DFT results

| crystal | symmetry | theory | result |
|---|---|---|---|
| Ga3Al3Sb2PAs3 | Cm | hybrid DFT (HSE06) | unit cell dimension a 7.091 angstrom; cell length b 12.29 angstrom; lattice parameter c 7.093 angstrom; density 4.496 g/cm^3; average nearest-neighbor distance ⟨dNN⟩ 2.454 angstrom; conventional unit-cell parameter β 109.4 deg |
| MnAu9Cu2 | P4/mmm | DFT (PBEsol) | unit cell dimension a 4.025 angstrom; lattice parameter c 11.79 angstrom; density 16.99 g/cm^3; average nearest-neighbor distance ⟨dNN⟩ 2.804 angstrom |